First-principles data

formula  space group  case  functional  remark  result
MnCoPt  P3m1  -  DFT (LDA)  -  density of states within about 0.2 eV of the Fermi level 1.516 states/eV per atom; mean Fermi velocity 2.301 10⁵ m/s; spin polarisation near the Fermi level -14.61 %; largest spin moment on one atom 2.921 μB
Sr2ScReO6  Fm-3m  +0.75% equibiaxial strain in (001)  optB86b-vdW  -  density of states within about 0.2 eV of the Fermi level 0.435 states/eV per atom
TiWSn6  C2/m  -  DFT-PBE  -  density of states within about 0.2 eV of the Fermi level 0.803 states/eV per atom; spin polarisation near the Fermi level 7.34 %; largest spin moment on one atom 0.454 μB
ThSbSe  P4/nmm  -  PBEsol+SOC  doubtful  density of states within about 0.2 eV of the Fermi level 0.448 states/eV per atom
TiVO4  I-4m2  started as F222  SCAN  -  density of states within about 0.2 eV of the Fermi level 0.552 states/eV per atom; spin polarisation near the Fermi level 99.99 %; largest spin moment on one atom 1.057 μB
Cu2ZrN2  P-3m1  -  revPBE  doubtful  density of states within about 0.2 eV of the Fermi level 0.025 states/eV per atom
Pt2NiCuAl5  P3m1  uniaxial strain ε = +1.5% along [0001]  DFT-PBE  -  density of states within about 0.2 eV of the Fermi level 0.469 states/eV per atom
Mn3Ru3In2C2  P4mm  +3.6% shear strain between [001] and [110]  DFT-PBEsol  -  density of states within about 0.2 eV of the Fermi level 0.652 states/eV per atom; spin polarisation near the Fermi level -20.66 %; largest spin moment on one atom 2.536 μB; energy relative to the unstrained cell 4.782 meV/atom; shear stress 3.329 GPa
Co4HfZrSi4  C2/m  -  DFT-PBEsol  -  density of states within about 0.2 eV of the Fermi level 0.512 states/eV per atom
CrMoN2  P-3m1  -1.5% equibiaxial strain in (11-20)  DFT-PBE  doubtful  density of states within about 0.2 eV of the Fermi level 0.669 states/eV per atom; mean Fermi velocity 4.373 10⁵ m/s; energy relative to the unstrained cell 10.06 meV/atom; mean in-plane stress, positive in tension -11.76 GPa
LiAg3  I4/mmm  -  DFT-PBE  -  density of states within about 0.2 eV of the Fermi level 0.298 states/eV per atom; mean Fermi velocity 10.64 10⁵ m/s
TiMoS4  P-6m2  on the lattice of MoWS4  LDA (VWN)  doubtful  density of states within about 0.2 eV of the Fermi level 0.160 states/eV per atom